low quartz (silicon dioxide), vanadium substitutional on Si, net spin 1 μB at charge 0 and 2 μB at charge -1
functional: DD-r²SCAN
remark: such barriers missed their lab check, and real ones can be far lower
classical capture barrier from the configuration-coordinate curves (electron capture at charge 0): 1.85 eV
Marcus capture barrier (electron capture at charge 0): 1.72 eV

a-InGaZnO<sub>4</sub> model prepared by cooling at 3 K/ps, Ga atom (bonded to 4 O; 3.42 Å from the defect) at an O vacancy holding one H (charge +1; as H on metal; the missing O was bonded to 2 In, 1 Ga and 1 Zn; nearest metals In at 2.1 Å, Zn at 2.2 Å, Ga at 2.2 Å, In at 2.8 Å and Ga at 3.3 Å)
functional: DFT (r2SCAN)
remark: not checked against measurements; a learned potential made the glass; includes a lasting rearrangement of the glass; without the cell's charged background, about 0.2 eV higher per unit of positive charge; with the core hole its sign may differ
initial-state Ga 1s binding-energy shift (relative to its element's mean in the defect-free film): 0.13 eV
initial-state Ga 1s binding-energy shift (relative to the same atom without the defect): 0.03 eV